Simulation summary

At the PBEsol level, the band of the O-H stretch of OH bonded to Si (one mode per cell) at the reacting site before the step O-SiMe3* + SiH2(NEt2)2 → O-SiH2(NEt2)* + SiMe3(NEt2) (earlier: SiMe3(NMe2) binds at O-H and loses NMe2 as HNMe2) on SiO2(101) (α-cristobalite, 4.9 single silanols/nm²) (cell covering 1.6 square nanometres) shows an average length of the bonds undergoing the stretching vibration of 0.975 Å.
According to PBEsol, the band of the Ga-O stretch of O bonded to Ga and Si (mixed with the symmetric Si-O stretch of O bonded to Ga and Si; the lower in wavenumber of 2 such; one mode per cell) at the reacting site after the step O-H* + O-SiMe2(NMe2)* → (O)2SiMe2* + HNMe2 (earlier: SiMe2(NMe2)2 binds at O-H and loses NMe2 as HNMe2) on amorphous InGaZnO4 with 6.9 OH per nm² (1.2 nm² cell) (remark: one small patch, and a learned potential made the glass; the product may have lower forms) has an average length of the bonds undergoing the stretching vibration of 1.807 Å.